First-principles data

Formula  Space group  Case  Method  Remark  Result  observed
YOF  P-4  temperature: 300  Boltzmann equation in r2SCAN  -  mean lattice thermal conductivity in r2SCAN at 300 K 1.82 W/(m K); mean width of the phonons, as a share of their frequency, in r2SCAN at 300 K 4.8 %; share of the lattice thermal conductivity that is tunnelling between modes at 300 K by the Boltzmann equation in r2SCAN 52.22 %  -
bismuth sulphide  P2_1/m, #11  -  DFT-r2SCAN  -  electronic permittivity by r2SCAN 10.24  Bi2S3 (orthorhombic, Pnma): electronic permittivity = 10.9
TiGeO4  I-4m2, #119  -  DFT-r2SCAN  -  Debye mean of the sound speeds 4.51 km/s; highest sound speed in any direction 8.88 km/s; lowest sound speed in any direction 3.76 km/s; acoustic impedance of a polycrystal 37.7 MRayl; least lattice thermal conductivity at 300 K by Cahill's model 1.37 W/(m K)  -
TlSb2O6  P-31m, #162  -  r2SCAN+rVV10  -  volume 13.9 Å³ per atom  -
Pb3SnGe4Te8  Cm, #8  -  r2SCAN+rVV10  -  density 7.05 g/cm³; energy above competing phases 41 meV/atom; cohesive energy 3.28 eV/atom  -
Mg5ZnSn6Sb12  P1, #1  -  DFT-r2SCAN  -  volume 34.2 Å³ per atom  -
Ni2AlO4  Fd-3m, #227  -  DFT-r2SCAN  the magnetic order is undecided  largest atomic moment 1.34 μB; magnetisation 0.53 T; size of the spin polarisation at Fermi level 100 %; lead of parallel spins over the best other order 3 meV per magnetic atom  -
Zn3NF3  P-3m1, #164  temperature: 300  Boltzmann equation in PET-MAD, on a structure that the potential relaxed and DFT didn't  -  mean lattice thermal conductivity at 300 K by the Boltzmann equation in a learned potential 2.26 W/(m K); lattice thermal conductivity in its best direction at 300 K by the Boltzmann equation in a learned potential 2.63 W/(m K); lattice thermal conductivity in its worst direction at 300 K by the Boltzmann equation in a learned potential 1.52 W/(m K); ratio of the best direction's lattice thermal conductivity to the worst's at 300 K by the Boltzmann equation in a learned potential 1.73; mean lattice thermal conductivity with one isotope of each element at 300 K by the Boltzmann equation in a learned potential 2.28 W/(m K); mean width of the phonons, as a share of their frequency, at 300 K by the Boltzmann equation in a learned potential 4.70 %  -